Formula & Space group & Theory & Result \\
\hline
titanium tantalum niobium carbide (TiTaNb2C2) & P3m1 & PBEsol+DMFT & largest lasting moment of a d shell in the paramagnet 0.097 μB; largest instantaneous moment of a d shell 1.682 μB; mass enhancement of the quasiparticles 1.063 \\
LaYCo2 & Amm2 & PBEsol+DMFT & largest lasting moment of a d shell in the paramagnet 0.482 μB; largest instantaneous moment of a d shell 1.490 μB; mass enhancement of the quasiparticles 1.874 \\
τ-manganese aluminum & - & PBEsol+DMFT & largest lasting moment of a d shell in the paramagnet 2.509 μB; largest instantaneous moment of a d shell 2.934 μB \\
NbWSi & Fmmm & PBEsol+DMFT & largest lasting moment of a d shell in the paramagnet 0.131 μB; largest instantaneous moment of a d shell 1.725 μB; mass enhancement of the quasiparticles 1.050 \\